Simulation summary

zircon-type hafnium(IV) silicate, (110) face, slab thickness = 7.0 Å by PBEsol → electron affinity 3.65 eV
ZnMgO2 (R3m, rhombohedral), (11-20) face, slab thickness = 8.1 Å by PBEsol → electron affinity 3.63 eV
CaRb2H4, (001) surface slab, ~15 Å thick, outermost H replaced by Cl by HSE06 → electron affinity 1.13 eV
Ruddlesden-Popper Ba2PbO4 (I4/mmm), (001) surface, 13.3 Å film by PBE0@PBE → electron affinity 2.13 eV
Y2O3 (yttrium sesquioxide) (R-3c, rhombohedral), (0001) face, slab thickness = 10.0 Å by PBEsol → electron affinity 1.19 eV; vs experiment: Y2O3 (Ia-3): electron affinity 1.84 eV
Cd2MgTe3 (P3m1, trigonal), (11-20) face, slab thickness = 7.0 Å by RPBE → electron affinity 3.48 eV
2H-stannic sulfide, 2D sheet, 2 ML by HSE06@PBE → electron affinity 4.98 eV; vs experiment: SnS2 (P-3m1): electron affinity 4.24 eV
NaGeN (P6_3mc, hexagonal), (11-20) face, slab thickness = 9.3 Å by rVV10 → electron affinity 2.39 eV
zircon-type ScPO4 (I41/amd), (110) surface, 9.3 Å film by r2SCAN+rVV10 → electron affinity 3.42 eV
GeSiN2O (P2_1, monoclinic), (001) face, slab thickness = 9.6 Å by PBEsol → electron affinity 3.84 eV
Ga2CuAgO4 (P-6m2, hexagonal), (11-20) face, slab thickness = 6.0 Å by SCAN → electron affinity 4.20 eV
CdZnS2 (R3m), (11-20) surface, 5.9 Å film by PBEsol → electron affinity 3.90 eV
GeC, neutral C vacancy in a sheet, 32-atom cell by HSE06 (remark: doubtful) → electron affinity 4.02 eV
SnO2 (I4/m), (100) surface, 10.8 Å film by PBE+D3 → electron affinity 6.94 eV; vs experiment: SnO2 (P42/mnm): electron affinity 4.8 eV
Cd2AsI (R3m, rhombohedral), (11-20) face, slab thickness = 6.7 Å by PBE → electron affinity 3.72 eV
In2SeS (P-3m1, trigonal), 2D sheet, 2 ML by r2SCAN+D4 → electron affinity 4.38 eV
Ge2SiH, sheet, with Br for the outermost H by HSE06 → electron affinity 4.42 eV
SnGeN2 (Ima2, orthorhombic), (010) face, slab thickness = 11.5 Å by PBEsol → electron affinity 3.90 eV
rhombohedral Bi2Se3 (R-3m), sheet, 2 layers by PBEsol+D3 → electron affinity 4.95 eV
Sc4Sb4SeS5Te6, 2D sheet by r2SCAN (remark: doubtful) → electron affinity 4.69 eV
SnGeSi4 (Cm, monoclinic), (010) face, 6.0 Å film with H-terminated surfaces by PBEsol → electron affinity 3.39 eV
Al2GaIn2As5 (R3m, rhombohedral), (11-20) face, slab thickness = 4.1 Å by PBEsol+D3(BJ) → electron affinity 3.54 eV
CuCl (copper monochloride), (110) surface slab, ~9 Å thick, outermost Cl replaced by I by PBE+D3(BJ) → electron affinity 3.70 eV
Ba2CaF6 (P-3m1), (11-20) surface, 6.3 Å film by PBEsol → electron affinity 0.82 eV
Si2AsP, V_As⁰ center (site 3 of 3) in a sheet, 36 atoms per supercell by PBE (remark: doubtful) → electron affinity 4.87 eV
rock-salt KCl (Fm-3m), (001) surface, 12.5 Å film by r2SCAN → electron affinity 0.73 eV; vs experiment: KCl (Fm-3m): electron affinity 0.38 eV (single crystal, additively coloured crystal with K colloids, 300-450 C, assuming metal work function 2.2 eV, electronic conductivity temperature dependence)
BaCd2Sb2 (P-3m1), (10-11) surface, 11.2 Å film by PBEsol → electron affinity 3.45 eV
BiSb3Te6, sheet by PBE+D3 → electron affinity 4.28 eV
BAs (boron monoarsenide) (P-6m2, hexagonal), 2D sheet, 2 ML by rev-vdW-DF2 (remark: doubtful) → electron affinity 4.44 eV
Bi4SrBaO8, 2D sheet by rSCAN (remark: doubtful) → electron affinity 1.96 eV
Cs2S3 (Cmc21), (100) surface, 15.1 Å film by PBE → electron affinity 2.33 eV
MgI2 (magnesium diiodide), 2D sheet by PBE+D3(BJ) → electron affinity 2.60 eV